Computed values

Formula, Case, Theory, Defect formation energy [eV]
CaCu5-type LaCu5, "neutral Cu vacancy (VCu) (6-fold site), 36-site supercell, μ_La at the La-rich limit", PBEsol, 0.8